Calculated properties

Within r²SCAN+rVV10, a shorted capacitor of polar (Pca21) Hf0.5Zr0.5O2 (001) between W(110) electrodes (8 cation planes thick, ordered alloy, bcc W strained to fit the film, abrupt single-domain model, polarization counted from cubic fluorite, polarized from bottom to top, with one added O atom between cation planes 3 and 4 from the bottom, one per 79 Å², neutral cell) (remark: not checked against measurements) is found to have an added-O formation energy with O2 at 0 K as reference, no corrections of 1.39 eV, a number of electrons donated by the defect to the bottom electrode's own atoms (Bader analysis) of -0.02, a defect-induced change in total Bader electron population of the top electrode's host atoms of -0.03 and a Bader charge of the added O of -0.72 e. the short-circuited Mo(110)/Pca2_1-Hf0.5Zr0.5O2(001)/Mo(110) heterostructure (8 cation planes thick, ordered alloy, bcc Mo strained to fit the film, abrupt single-domain model, polarization counted from cubic fluorite, polarized from bottom to top, with one added O atom in the top electrode, one per 79 Å², neutral cell) was studied in PBEsol on r²SCAN+rVV10 geometries (remark: not checked against measurements), where its added-O formation energy with O2 at 0 K as reference, no corrections equals -2.02 eV.